Calculated properties

reaction PtF6* → PtF5* + F* on Si-terminated PtSi(011) (axes b < a < c) precovered with 3.8 CH3 per nm², lateral cell area: 1.58 nm²; harmonic transition-state theory on r²SCAN+rVV10//rev-vdW-DF2 (remark: the same calculation in rev-vdW-DF2 missed its lab check on clean surfaces' barriers; an adsorbed state may be short-lived; it may split as it lands; no saddle, as the path falls straight to the products; may be too fast, as any rise to the separated fragments isn't counted; further bonds break past the saddle); decadic logarithm of the forward rate coefficient in s⁻¹ at 200 °C: 13.0; decadic logarithm of the forward rate coefficient in s⁻¹ at 300 °C: 13.1; decadic logarithm of the forward rate coefficient in s⁻¹ at 400 °C: 13.1
2×1-reconstructed Si(100) slab with both atoms of every dimer singly H-terminated, C atom (in C8H18N2Ni; bonded to 2 N and C) of the adsorbed product of the step Si-H* + Ni(iPr-amd)2 → Si-Ni(iPr-amd)* + HiPr-amd (iPr-amd = N,N'-diisopropylacetamidinato), surface coverage 0.85 nm⁻²; r²SCAN+rVV10 (remark: the product may have lower forms); C–N bond length: 1.33 angstrom; C-C bond distance: 1.50 angstrom; vertical distance above the highest heavy atom of the adsorbate-free surface: 4.1 angstrom
rutile GeO2, interstitial Mn (Mn_i); DFT-HSE06 (remark: a lower state may be missing; less sure for a partly filled d or f shell; the host's gap may be too narrow; this method missed its lab check); (4+/3+) CTL above the VBM: 0.47 eV; (4+/3+) CTL below the CBM: 3.31 eV; (3+/2+) CTL above the VBM: 2.29 eV; (3+/2+) CTL below the CBM: 1.49 eV; (2+/1+) CTL above the VBM: 3.02 eV; (2+/1+) CTL below the CBM: 0.76 eV
Ir(111) with no preadsorbed species, band of the antisymmetric C-H stretch of CH3 bonded to N (the 2nd highest in wavenumber of 3 such; 8 modes per cell) at the reacting site after the step Hf(NMe2)4 → Hf(NMe2)3* + NMe2*, A_cell = 1.0 nm²; rev-vdW-DF2 (remark: not checked against measurements; the product may have lower forms); I_IR per cell (E ⊥ surface): 36 km/mol
fluorinated monoclinic HfO2(-111) surface with 18.3 F atoms per nm², one impact of a neutral 50 eV Ar atom, incident at 75° from the normal, on a line that passes 1.62 Å from F 0.6 Å above the top and 1.93 Å from F 1.8 Å above the top, slab at 0 K; r²SCAN molecular dynamics (remark: not checked against measurements; one trajectory, not a mean); exit energy of the reflected Ar: 37.44 eV; E_f/E_i of the scattered Ar: 74.9 %; angle of emergence of the backscattered Ar from the normal: 68 deg; change in flight direction of the Ar projectile on reflection: 40 deg
the gas-phase insertion TaBr5 + SiHCl → Ta(SiHBrCl)Br4; ωB97X-D3(BJ) (remark: the bond is only partly broken in the product); Hirshfeld charge on Ta in the product: 0.36 e; Hirshfeld charge on Si in the product: 0.18 e
amorphous As2Se3 network, one H2O molecule, saddle-point configuration at one amorphous cell's bottleneck, nearest atom 2.18 Å from the bottleneck center in the gas-free matrix, minimum penetrant–matrix distance H–Se 2.28 Å; r²SCAN+rVV10 (remark: a learned potential made the glass); overall charge on the molecule by Bader partitioning: -0.05 e; r_max (longest bond in the molecule): 0.978 angstrom; largest shift in position of a host atom: 1.06 angstrom; strain energy stored in the glass: 0.33 eV
NH2NH(ads) on PF3-precovered Ru(0001) with a PF3 areal density of 2.9 × 10^14 cm⁻², lateral cell area: 1.02 nm²; rev-vdW-DF2; total net Bader charge summed over the adsorbate atoms: -0.20 e; Δφ on adsorption: -0.61 eV; upper end of the adsorbate's harmonic vibrational spectrum: 3358 cm⁻¹
gas-phase reaction GaMe2(SiCl3) → GaMe2 + SiCl3; a collision-limit estimate on CCSD(T)//PBE0-D3(BJ) (remark: not checked against measurements); log₁₀ of the upper-bound high-pressure-limit rate coefficient in s⁻¹ at 200 °C: -15.1; log₁₀ of the upper-bound high-pressure-limit rate coefficient in s⁻¹ at 300 °C: -9.2; log₁₀ of the upper-bound high-pressure-limit rate coefficient in s⁻¹ at 400 °C: -5.0
bare (0001)-oriented cobalt surface, surface Co atom (bonded to H and 9 Co, and to Si of the adsorbate; 0.1 Å above the adsorbate-free surface's top heavy atom; one of 3 alike) beside the adsorbed product of the step SiH3* → SiH2* + H* (earlier: SiH4 dissociates at its bond to H), surface coverage 1.19 nm⁻²; RPBE ΔSCF on r²SCAN+rVV10 geometries (remark: its lab check passed, but had no case like this; its calibration, in a metal, may not carry over; the product may have lower forms; about the mean of a spin-split line); Co 2p3/2 core-level binding energy (CLBE, Fermi-level reference, aligned to one measured peak): 778.25 eV
ordered Hf0.5Zr0.5O2 (P-1), Co incorporated on the Zr sublattice (Co_Zr), ordered alloy; DD-RSH-CAM (remark: less sure for a partly filled d or f shell; this method missed its lab check); (1−/2−) CTL above the VBM: 2.76 eV; (1−/2−) CTL below the CBM: 3.77 eV
gas-phase reaction between HfCl4 and GeH3 yielding HfCl3 and GeH3Cl by abstraction; PBE0-D3(BJ)//ωB97X-D3(BJ) (remark: the same calculation in ωB97M-V missed its lab check on activation energies; the saddle lies below the separated products; a lower saddle may exist; strong spin-orbit coupling is left out); activation enthalpy at 298 K relative to the separated reactants on the doublet surface: 63.3 kJ/mol
SiC (F-43m), Al interstitial at the Si-core Lomer dislocation, Burgers vector 1/2⟨110⟩, line along ⟨110⟩, glide plane (001), core structure: 5/7 ring, one defect per 12.3 Å of line; DFT-r2SCAN (remark: the crystal between the cell's cores is strongly sheared); nearest-neighbor distance of Al at the dislocation core, charge state +1: 1.93 angstrom; q_Löwdin(Al) at the dislocation core, defect charge q = +1: 0.50 e; distance of the lowest-energy site from the dislocation core centre, charge state +1: 0.3 angstrom; Voronoi excess volume, before segregation, of its most favourable core site at charge +1: 18.5 %
dissociation of adsorbed MoCl5 into adsorbed MoCl4 and Cl on NH-precovered Mo(321) (10.8 NH per nm²), lateral cell area: 1.11 nm²; optB88-vdW//rev-vdW-DF2 (remark: the same calculation in rev-vdW-DF2 missed its lab check on clean surfaces' barriers; the saddle has no imaginary mode on a rigid slab; the layer rearranges into a higher form than its reference, and a lower one may exist; the clean surface's value is doubtful); E_TS(covered) − E_TS(clean), both relative to the gas phase: 3.52 eV
pristine RuO2(110) surface, reaction H2 → H* + H* (dissociative adsorption), lateral cell area of 1.18 nm²; r²SCAN+rVV10 (remark: this method missed its lab check on barriers; r2SCAN+rVV10's magnetism here may be an artefact); activation barrier relative to the adsorbed state: 0.38 eV; E_TS relative to separated reactants: -0.12 eV; reverse activation barrier E_a(rev): 0.98 eV
amorphous 1:4:1 indium-gallium-zinc oxide, O atom (bonded to 1 Ga and 3 Zn at 1.84 to 2.16 Å), quenched sample no. 8, free of defects; r²SCAN with semicore states (remark: such values missed their lab check; a learned potential made the glass; the sign means little, as η is near 1); ¹⁷O quadrupolar coupling constant C_Q: -3.38 MHz
amorphous In-Ga mixed oxide with a molar In-to-Ga ratio of 1:5, O atom (of a hydroxyl; neighbours Ga at 1.87 Å (which has 4 O), Ga at 2.29 Å (5 O); H at 0.969 Å; 0.97 Å from the defect) at interstitial H (charge -1; as a hydroxyl; nearest metals Ga at 2.4 Å, Ga at 2.6 Å, Ga at 2.7 Å, Ga at 2.7 Å and Ga at 2.8 Å); DFT-r2SCAN (remark: such values missed their lab check; a learned potential made the glass; metals trap two of the electrons, and in HSE06 such forms are almost never as stable as charge +1; the sign means little, as η is near 1); ¹⁷O quadrupolar coupling constant C_Q: 6.53 MHz; electric field gradient asymmetry parameter: 0.93
α-cristobalite SiO2(101) with a single-silanol density of 4.9 nm⁻², band of the rock of CH2 bonded to C and N (mixed with the skeletal bend at CH2 bonded to two C; the 4th highest in wavenumber of 4 such; one mode per cell) at the reacting site after the step O-H* + SiMe3(NC4H8) → O-SiMe2(NC4H8)* + CH4, A_cell = 1.6 nm²; rev-vdW-DF2 (remark: not checked against measurements; the product may have lower forms); I_IR per cell (E ⊥ surface): 0.1 km/mol
otherwise uncovered Si0.5Ge0.5(001)-2×1, commensurate with the silicon lattice at −2.0% strain, reaction SiHCl* → SiCl* + H* (decomposition of an adsorbed fragment; the group's H moves to a surface Si atom that is two bonds from its site) bridging the two atoms of one dimer (Si and Si), lateral cell area of 2.36 nm²; RPBE//r²SCAN+rVV10 (remark: not checked against measurements; one random arrangement of the alloy); reaction energy ΔE: 0.18 eV
an N vacancy with added 2 H near the interface of Si3N4 on the polar faces of Al0.25Ga0.75N, 1.2 Å into the amorphous Si3N4 from interface 1, the metal face, (0001), of Al0.25Ga0.75N against Si3N4; DFT-HSE06 (remark: one site in one model; the defect moves or rebonds away from this site; this method missed its lab check); trap energy E_T − E_V for the +3/+1 transition, with respect to the Al0.25Ga0.75N valence band: 1.51 eV
the aqueous cleavage of the Mo-O bond of MoO2(OH)-OMoO2OH (a cluster model of MoO3) by NH3, 3 further explicit waters, etchant at 1 mol/L, a path on which the metal first binds the new group; ωB97M-V/C-PCM//B3LYP-D4 (remark: this method missed its lab check; B3LYP-D4 and ωB97M-V disagree, so the saddle may be misplaced; the metal has fewer neighbors than in many solids, so may react far more easily than its film; the metal may hold too few waters; ωB97M-V's barriers on metals are below measured ones; forms with a further bridge, which can be much lower, were left out); activation free energy at 25 °C (largest rise from the reactants or any earlier minimum): 55.4 kJ/mol; log10 of the reaction rate per bond in 1/s from the Eyring equation at 25 °C with 1 M etchant: 3.1
gas-phase protolysis WH2Cp2 + HN(CH3)2 → WH(N(CH3)2)Cp2 + H2; ωB97X-D3(BJ); entropy of the singlet transition state relative to the separated reactants at 298 K and 1 bar: -178.2 J/(mol K); ZPE contribution to ΔH‡ relative to the separated reactants on the singlet surface: -5.0 kJ/mol
pristine GaAs(110), Ga atom (bonded to 3 C, and to As of the surface) of intact adsorbed GaEt3, surface coverage 0.74 nm⁻²; r²SCAN+rVV10 (remark: at best metastable, as a reacted form is lower); shortest Ga–C bond length: 1.99 angstrom; longest Ga–C bond: 2.06 angstrom; Ga–As bond length to the surface: 2.60 angstrom; vertical distance above the highest heavy atom of the adsorbate-free surface: 2.1 angstrom
the aqueous cleavage of the Ge-Ge bond of GeH2-Ge on an edge of a ten-atom cage cut from germanium and capped with H, as on a (100) face (a cluster model of germanium) by water, 3 further explicit waters, in pure water, direct path with no adduct; r²SCAN-D4/SMD//B3LYP-D4 (remark: this method missed its lab check; rough, as its top isn't a saddle; ωB97M-V's barriers for Ge and SiGe are far above those from measured etch rates); activation free energy at 25 °C (largest rise from the reactants or any earlier minimum): 159.3 kJ/mol; log₁₀(k_TST/s⁻¹) per bond (pure H₂O, 25 °C): -15.1